DFT results

Compound & Symmetry & System & Theory & Remark & Result & experiment \\
\hline
Sc2Mn2Ga2C & C2/m & (010) surface, 8.2 Å film & HSE06 & - & net spin moment 1.1 μ_B/atom & - \\
Ru4FeAl5 & P4/mmm & - & PBEsol & - & bulk modulus 207 GPa & - \\
Ti2Pt2InBi (110) surface & I-42d & 4.4 Å slab & r2SCAN & doubtful: the gap is so narrow that the bands may be crossed or inverted & computed smallest direct gap 0.079 eV & - \\
Al21SiP11As9 & P3 & - & AM05 & - & computed largest energy gap near the Fermi level 1.215 eV; computed E_LUMO − E_HOMO 0.000 eV & - \\
AgHg2GaS2Se2 & Cm & - & BEEF-vdW & - & formation energy per atom -0.2 eV per atom & - \\
Lu2TaNbO8 & P2 & - & MACE-MPA-0 (machine-learned potential) & - & formation energy per atom -3.4 eV per atom & - \\
CaNi2Ga2 & - & (100) film, thickness of about 8 Å, with substitution of the outermost Ca by Eu & PBEsol & - & work function 3.9 eV & - \\
double perovskite La2CoPtO6 & - & neutral La vacancy, 40-atom simulation cell & r²SCANh & - & computed largest energy gap near the Fermi level 0.506 eV; computed E_LUMO − E_HOMO 0.506 eV; total spin moment per cell 15 μ_B; largest local spin magnetic moment μ_spin 3.014 μ_B & - \\
KFeMo2O8 & P-3m1 & (10-10) surface, 14.8 Å film & vdW-DF2 & doubtful & E_vac − E_CBM 5.3 eV & - \\
Ag3Sc2AlO6 & C2/m & - & r2SCAN & - & average nearest-neighbor distance around Al (CN = 6) 1.932 Å; average nearest-neighbor distance around Sc (CN = 6) 2.116 Å & - \\
MoCu5 & P2/m & - & PBEsol & - & density of electronic states g(E) within roughly 0.4 eV on either side of the Fermi level 0.546 states/eV per atom & - \\
Hf2Sb & I4/mmm & - & PBEsol & - & computed bandgap energy 0.0 eV & - \\
Ta5Nb2 & I4/mmm & - & SevenNet-l3i5 (machine-learned potential) & - & atomic volume 18 Å³ per atom & - \\
AgTlI2 & I4/mcm & (100) surface, 8.2 Å film & HSE06 & - & computed bandgap energy 2.5 eV & - \\
Rb4K2Fe2O5 & Cm & Ba substituting for K, 1 in 4 & r2SCAN & doubtful: it includes the strain energy of another functional's geometry & substitutional energy 0.0 eV & - \\
Ac3O4I & P4/mmm & neutral Xe interstitial defect, relative to the pure elements, supercell of 32 atoms & LDA & doubtful: it includes the strain energy of another functional's geometry & energy of formation 2.2 eV & - \\
Ba2ZnIn (110) surface & Fm-3m & 14.5 Å slab & HSE06 & doubtful: it includes the strain energy of another functional's geometry & surface energy per unit area 0.4 J m⁻² & - \\
Sc2LiAl2 & P4/mbm & - & PET-OMAD-S (machine-learned potential) & - & bulk modulus 54 GPa & - \\
4H-ZnS & P6_3mc & - & SG4 & - & computed largest energy gap near the Fermi level 2.175 eV; computed E_LUMO − E_HOMO 2.175 eV & band gap 3.85 eV (4H) \\
CuInSn & R-3m & (11-20) surface, 4.5 Å film & r²SCAN+SOC & doubtful: it includes the strain energy of another functional's geometry & surface energy per unit area 0.7 J m⁻² & - \\
IrCoNiAl3 & Amm2 & - & SevenNet-l3i5 (machine-learned potential) & - & atomic volume 13 Å³ per atom & - \\
ZrPdNiSn & F-43m & - & r2SCAN & - & unit cell dimension a 6.446 Å; D_calc 9.303 g cm⁻³; average nearest-neighbor distance ⟨d_NN⟩ 2.791 Å; shortest interatomic distance 2.791 Å & - \\
K2NaAg3C6N6 & P-31m & neutral Ag vacancy, 36-atom simulation cell & r2SCAN & - & total spin moment per cell 1 μ_B; largest local spin magnetic moment μ_spin 0.194 μ_B & - \\
Ni2GeS4 & Fd-3m & - & r2SCAN & - & atomic volume 17 Å³ per atom & - \\
Nb2Mo & I4/mmm & (001) surface, 19.4 Å film & HSE06 & doubtful: it includes the strain energy of another functional's geometry & surface energy per unit area 2.7 J m⁻² & - \\
SrPdIn & P-62m & - & GAM & doubtful & density of electronic states g(E) within roughly 0.2 eV on either side of the Fermi level 0.551 states/eV per atom & - \\
Y4Pd3Ge & Pmm2 & neutral Pd vacancy (site 2 of 3), relative to the pure elements, supercell of 32 atoms & PBEsol & - & energy of formation 2.1 eV & - \\
SrPdP & P-6m2 & - & PBEsol & doubtful & density of electronic states g(E) within roughly 0.4 eV on either side of the Fermi level 0.456 states/eV per atom & - \\
InGa4Sb5 & I-4 & (100) surface, 9.8 Å film & r2SCAN & - & E_vac − E_CBM 4.0 eV & - \\
WMo2Ru3 & P-6m2 & (11-20) surface, 8.2 Å film & GAM & - & work function 4.0 eV & - \\
TiRu2Pt2Al3 & P4mm & Mn substituting for Ru (next to 4 Al, 1 Pt, 5 Ru and 4 Ti), on 1 of 8 sublattice sites & r2SCAN & - & density of electronic states g(E) within roughly 0.4 eV on either side of the Fermi level 0.303 states/eV per atom & - \\
SnSiGe2 & Amm2 & neutral H interstitial, 32-atom cell, from the pure elements & PET-MAD-S 1.6 (machine-learned potential) & - & energy of formation 1.2 eV & - \\